Calculated properties

1. amorphous InGaZnO₄ with a low mass density of 5.53 g cm⁻³, Zn atom (bonded to 4 O; to 5 O without the defect; 3.45 Å from the defect) at interstitial H (charge -1; as H on metal; nearest metals Zn at 1.7 Å, Zn at 1.7 Å, Ga at 3.3 Å, Zn at 3.5 Å and In at 3.7 Å): LAK on r2SCAN geometries (remark: such values missed their lab check; a learned potential made the glass; usually not the lowest form at this charge) C_Q (e²qQ/h) of ⁶⁷Zn -23.9 MHz
2. a-InGaZnO (In:Ga:Zn = 1:1:4), Zn atom (bonded to 4 O at 1.97 to 2.04 Å), undefected host, quenched structure no. 3: r2SCAN with semicore states (remark: such values missed their lab check; a learned potential made the glass; the sign means little, as η is near 1) C_Q (e²qQ/h) of ⁶⁷Zn -12.4 MHz
3. amorphous In-Zn oxide (In:Zn = 1:3), Zn atom (bonded to 4 O at 1.90 to 2.12 Å), defect-free, quenched sample 4: r2SCAN with semicore states (remark: such values missed their lab check; a learned potential made the glass) C_Q (e²qQ/h) of ⁶⁷Zn 24.3 MHz